{"formula": "CaPbSeO6", "sg": "#149", "xc": "PBEsol", "static relative permittivity": 13}
{"formula": "ordered Cs1.5K0.5AgAs", "sg": "#6", "xc": "PBEsol", "remark": "doubtful", "static relative permittivity": 13}
{"formula": "Al4PAs3", "sg": "Amm2", "xc": "PBEsol", "remark": "doubtful", "static relative permittivity": 11}
{"formula": "rock-salt lithium bromide", "xc": "PBEsol", "static relative permittivity": 12, "observed": "static permittivity = 13.2 (table mostly at 300 K)"}
{"formula": "α-sodium monouranate", "case": "strained +1.5% in shear between [100] and [010]", "xc": "PBEsol", "static relative permittivity": 11}
{"formula": "silica", "sg": "#230", "xc": "r2SCAN", "static relative permittivity": 3, "observed": "SiO2 (amorphous, fused quartz): static permittivity = 3.9 (at 1 MHz)"}
{"formula": "B4P3As", "sg": "#156", "case": "strained +1.2% in shear between [11-20] and [1-100]", "xc": "PBEsol", "static relative permittivity": 10}
{"formula": "Hf3ZrO8", "sg": "P-4m2", "case": "-3% biaxial strain in the (110) plane", "xc": "PBEsol", "remark": "doubtful", "static relative permittivity": 33}
{"formula": "ScAgSe2", "sg": "#156", "xc": "PBEsol", "static relative permittivity": 20}
{"formula": "cesium hexafluoroplatinate(IV)", "sg": "#225", "case": "same cell size and shape as Cs2NiF6", "xc": "PBEsol", "static relative permittivity": 5}
{"formula": "AuScO2", "sg": "R-3m", "xc": "PBEsol+U", "static relative permittivity": 15}
{"formula": "ordered AlP0.625Sb0.375", "sg": "#38", "xc": "PBEsol", "remark": "doubtful", "static relative permittivity": 12}
{"formula": "BaCuTeF", "sg": "P4/nmm", "case": "on the lattice of BaCuSeF", "xc": "PBEsol", "remark": "doubtful", "static relative permittivity": 12}
{"formula": "Lu2Ge2O7", "sg": "P43212", "xc": "PBEsol", "static relative permittivity": 12}
{"formula": "α-La2WO6", "case": "-2.25% (001) biaxial strain, out-of-plane dimension fixed", "xc": "PBEsol", "static relative permittivity": 20}
{"formula": "NaH6PO6", "sg": "#19", "case": "at 5 GPa", "xc": "r2SCAN", "static relative permittivity": 6}